With ωB97M-V/C-PCM//B3LYP-D4, we obtain for the aqueous cleavage of the Si-Si bond of SiF-Si under the dimer of a nine-atom cage cut from Si(100) and capped with H (a cluster model of silicon) by F⁻ (3 further explicit waters, etchant at 1 mol/L, an alternative to the lowest path found, associative path) (remark: this method missed its lab check; rough, as a constrained structure stands in for a saddle) a Gibbs energy of activation at 25 °C taken as the largest increase from the reactants or any preceding minimum of 61.4 kJ/mol. Calculations on Ta at the Σ11 (113)[1-10] STGB in fcc Ir (1.17 solute atoms per nm²) with PBEsol (remark: the same calculation in r2SCAN missed its lab check) yield a segregation energy at the most stable site, relative to the most stable site in bulk Ir (negative = bound) of -0.10 eV.